Q: What does RPBE//rev-vdW-DF2 give for SiH₂I₂* on NbSi₂(101̄2) (Si-terminated) with 6.5 Br per nm² pre-adsorbed (simulation cell of 1.53 nm² in the surface plane) (remark: the same calculation in rev-vdW-DF2 missed its lab check on clean surfaces; the surface itself rearranges)?
A: The adsorption energy (negative values indicate binding) is 0.29 eV.

Q: What does DD-PBE0 on HSE06 geometries give for substitutional Ge complexed with substitutional S in diamond cubic Si (Fd3̄m, no. 227) (charge +1, spin 1/2, about C3v symmetry, nucleus: Si with 4 Si at 2.35 to 2.36 Å, 5.76 Å from the atom with the most spin, mean of 3 alike) (remark: the isotropic part lacks core polarization)?
A: The A_iso(²⁹Si) is -26.2 MHz and the axial spin-dipolar term b of the ²⁹Si A-tensor (A∥ = a_iso + 2b) is -1.40 MHz.

Q: What does r2SCAN+rVV10 give for TiO₂-terminated tetragonal SrTiO₃(001), initially bare, with 7.4 O per nm² each replaced by 2 F (lateral cell area of 1.21 nm²) (remark: a rebuilt layer, which a real surface needn't reach; the slab may be too thin)?
A: The mean Bader charge on the unmodified surface, lifted Sr bonded to 5 added F is 1.62 e, the average Bader charge after modification on lifted surface Sr bonded to 5 added F is 1.75 e, the mean intact Sr–O back-bond length prior to modification for a raised surface Sr atom that binds 5 added F is 2.662 Å and the d_avg of uncleaved strontium–oxygen back bonds once the surface is modified (lifted surface Sr carrying 5 added F) is 3.142 Å.

Task: estimate the r2SCAN+rVV10 result for a rearranged form of bare monoclinic ZrO2(001), after adsorbing 0.9 HF per nm² (1.07 nm² cell).
Answer: vacuum level shift relative to the unmodified surface, referenced to the electrostatic potential deep in the slab -0.40 eV

Q: What does r2SCAN+rVV10 give for I/Nb(110) with 3.3 I atoms nm⁻² adsorbed on the originally clean surface (lateral cell area of 0.92 nm²) (remark: this method missed its lab check on level shifts)?
A: The Φ is 4.01 eV and the work-function difference, modified minus unmodified surface is -0.68 eV.

Task: estimate the RPBE//rev-vdW-DF2 result for the reaction Rh(EtCp)(cod)* → Rh(cyclo[C(CHCH3)CHCHCHCH])(cod)* + H* on Rh(111) precovered with 7.6 O per nm² (1.57 nm² cell, cod: 1,5-cyclooctadiene) (remark: the layer has a lower arrangement that the search missed; the layer rearranges into a higher form than its reference, and a lower one may exist; the search may have missed a lower arrangement of the layer; any barrier to entering the layer is left out).
Answer: transition-state energy relative to the gas-phase reactant 2.10 eV

Q: What does ωB97X-D3(BJ) give for gaseous Y(NH2)(OiPr)2 (name: amidodiisopropoxoyttrium)?
A: The Hirshfeld charge of the yttrium atom is 0.92 e, the total Hirshfeld charge of the coordinated NH2 group is -0.30 e and the Hirshfeld charge on each isopropoxo ligand is -0.31 e.

Task: estimate the r2SCAN with HSE06 band edges result for Al-site Mn in cubic InAl₃P₄ (P4̄3m, no. 215) (ordered alloy) (remark: less sure for a partly filled d or f shell; the host's gap may be too narrow; this method missed its lab check).
Answer: (+/0) charge transition level above the VBM 0.45 eV, (+/0) charge transition level below the CBM 1.95 eV, (0/-) charge transition level above the VBM 0.84 eV and (0/-) charge transition level below the CBM 1.57 eV